Calculated properties

- amorphous HfO2 with 6.7 OH/nm², reaction C8H11O3Si* + H2O → C8H12O3Si + OH* at a full inhibitor layer of trimethoxy(phenyl)silane (bound by SiPh(OMe)3 + H* → SiC8H11O2* + CH4O; 2.5 per nm²), 1.19 nm² periodic slab model: rev-vdW-DF2//r2SCAN+rVV10 (remark: r2SCAN+rVV10 missed its lab check on layers' densities and losses; a higher saddle may lie on the way; an unconfirmed saddle; one patch of a glass that a learned potential made) energy barrier with respect to the adsorbed state 1.03 eV, ΔETS (vs. separated reactants) 0.44 eV
- SiOCH, modeled as methylated amorphous SiO2 with 2.8 Si-CH3 and 1.4 OH per nm², reaction C10H23Si* + H2 → C10H24Si + H* at a full inhibitor layer of (dimethylamino)dimethyl(octyl)silane (bound by SiMe2(nOct)(NMe2) + H* → SiC10H23* + C2H7N; 0.7 per nm²), 1.45 nm² periodic slab model: rev-vdW-DF2//r2SCAN+rVV10 (remark: r2SCAN+rVV10 missed its lab check on layers' densities and losses; crowded by its periodic images; one patch of a glass that a learned potential made; the slab may have a lower form) energy barrier with respect to the adsorbed state 2.53 eV, ΔETS (vs. separated reactants) 2.44 eV
- pristine (100) surface of TiN, reaction Mo(CO)6 → Mo(CO)5* + CO* at a full inhibitor layer of pyridine (bound by pyridine → C5H4N* + ½ H2; 4.5 per nm²), less one molecule per cell,, 1.78 nm² periodic slab model: optB88-vdW//r2SCAN+rVV10 (remark: not checked against measurements; its electronic state is in doubt) energy barrier with respect to the adsorbed state 1.18 eV